DFT results

Calculations on the reaction Al(CH3CH(CH2)CH3)3* → Al(CH3CH(CH2)CH3)2* + CH3CH(CH2)CH3* on Al/Ni-terminated NiAl(110) precovered with 1.8 dmap per nm² (1.64 nm² cell, dmap: 1-dimethylamino-2-propoxide) with rev-vdW-DF2 (remark: this method missed its lab check on clean surfaces' barriers; the layer rearranges into a higher form than its reference, and a lower one may exist; the search may have missed a lower arrangement of the layer; any barrier to entering the layer is left out) yield a saddle-point energy with respect to the gaseous reactant of -0.06 eV.